| crystal | space group | case | method | remark | result |
|---|---|---|---|---|---|
| HfBiZn | No. 123 | 1/1 SL | PET-OMat-S (machine-learned potential) | doubtful: it relaxed to a cell whose proportions differ from the given one's by over 8% | E_f 0.0 eV/atom |
| In3NAs2 | No. 44 | - | SevenNet-l3i5 (machine-learned potential) | - | E_f 0.0 eV/atom |
| PtS2 | - | isolated sheet | LDA | - | calculated minimum direct energy gap 1.845 eV |
| CoNiSSe | No. 156 | 1/1 SL | PBE | - | E_f -0.2 eV/atom |
| Au3CuSn2Sb2 | No. 10 | 1/1 SL | PBE | - | E_f -0.1 eV/atom |
| V2TaNbO8 | No. 115 | 1/1 SL | CHGNet 0.3.0 (machine-learned potential) | - | volume per atom 13 A^3/atom |
| NbNI | - | isolated sheet, two monolayers stacked with a 180° twist, iodine above iodine | PBE+D3(BJ) | - | mean density of states in a window of roughly ±0.2 eV centred on EF 0.559 states/eV per atom; interlayer binding energy of the bilayer 0.401 J m⁻² |
| WSeTe | - | isolated sheet, bilayer, one layer rotated by 180°, Te directly above W | HSE06@PBE | - | calculated minimum direct energy gap 1.560 eV |